Simulation summary

r2SCAN predicts that Zr2FeCo3 in P63/mmc has a net magnetic moment μ of 0.00 μB/atom. r2SCAN predicts that MgFeRhIr in F-43m, #216 has a net magnetic moment μ of 1.06 μB/atom.